DFT results

1. NaLiO in I4/mmm: PBE ΔE relative to F4̄3m -50.16 meV per atom